SCAN predicts that the W-Pt-Cu compound WPt2Cu [Pmmm] (remark: doubtful: it includes the strain energy of another functional's geometry) has a formation energy per atom of -0.28 eV atom⁻¹.
r²SCAN+rVV10 predicts that WNbSe2Te2 [P3m1] has a formation energy per atom of -0.52 eV atom⁻¹.
OFR2 gives SrNiAuAg [R3m] a formation energy per atom of -0.19 eV atom⁻¹.
RPA@r²SCAN gives InPCl6 [P312] a formation energy per atom of -0.85 eV atom⁻¹.
DFT (LDA) predicts that LiCl3 [R-3m] has a formation energy per atom of -1.12 eV atom⁻¹.
TM gives the Ti-Rh-Zn compound TiRhZn [P-3m1] a formation energy per atom of -0.58 eV atom⁻¹.
PET-MAD-S 1.6 (machine-learned potential) predicts that AlIn2NAs2 [P3m1] has a formation energy per atom of -0.21 eV atom⁻¹.
PET-MAD-S 1.6 (machine-learned potential) gives the La-Y-Pd-Zn compound LaYPdZn [F-43m] a formation energy per atom of -0.57 eV atom⁻¹.
RPA@r²SCAN gives the Pt-Rh compound Pt3Rh [Pm-3m] a formation energy per atom of -0.02 eV atom⁻¹.
hybrid DFT (HSE06) predicts that Ta6GaSb (tantalum gallium antimonide) [Pm-3] (remark: doubtful: it includes the strain energy of another functional's geometry) has a formation energy per atom of -0.19 eV atom⁻¹.
HSE06+D3(BJ) gives CuC2N3 [Cmcm] a formation energy per atom of 0.37 eV atom⁻¹.
DFT (PBEsol) gives the Yb-Pd-Cu compound YbPdCu4 [F-43m] (remark: doubtful: two programs disagree under PBEsol) a formation energy per atom of -0.28 eV atom⁻¹.
PET-MAD-S 1.6 (machine-learned potential) predicts that TlZnF3 (thallium zinc fluoride) [Pm-3m] has a formation energy per atom of -2.38 eV atom⁻¹.
DFT (PBEsol) gives MgCdCu2O4 [R3m] (remark: doubtful) a formation energy per atom of -1.08 eV atom⁻¹.
optB88-vdW gives MnHgSSe [Cm] (remark: not the ground state; doubtful: it includes the strain energy of another functional's geometry) a formation energy per atom of -0.29 eV atom⁻¹.
PET-OMat-S (machine-learned potential) predicts that the Cr-Au compound CrAu5 [Pmmm] has a formation energy per atom of 0.01 eV atom⁻¹.
r²SCAN+SOC gives Sc2TeS [R3m] a formation energy per atom of -1.74 eV atom⁻¹.
DFT (PBEsol) predicts that FeNiF6 (iron nickel fluoride) [R-3] has a formation energy per atom of -1.85 eV atom⁻¹.
DFT (r2SCAN) gives YAgSe2 (yttrium silver selenide) [Pmm2] a formation energy per atom of -1.34 eV atom⁻¹.
optB88-vdW gives MgScV2N (magnesium scandium vanadium nitride) [P4/mmm] a formation energy per atom of -0.57 eV atom⁻¹.
LAK predicts that Ga3InP2Sb2 [R3m] (remark: doubtful: it includes the strain energy of another functional's geometry) has a formation energy per atom of -0.27 eV atom⁻¹.
DFT (LDA) gives FeC2 (iron carbide) [Pmmn] (remark: doubtful: it includes the strain energy of another functional's geometry) a formation energy per atom of 0.43 eV atom⁻¹.
PET-OMat-S (machine-learned potential) gives the Ti-Ir compound Ti2Ir [I4/mmm] a formation energy per atom of -0.71 eV atom⁻¹.
PET-OMAD-S (machine-learned potential) predicts that ScInN2 (scandium indium nitride) [P-3m1] has a formation energy per atom of -0.95 eV atom⁻¹.